Computed values

tetragonal Mo5Nb2 (I4/mmm, tetragonal), -0.8% [110] uniaxial strain / DFT-r2SCAN / average volume per atom: 16.2 Å^3/atom
trigonal Bi2ZnAuLa (P3m1, trigonal) / DFT-PBEsol / average volume per atom: 28.8 Å^3/atom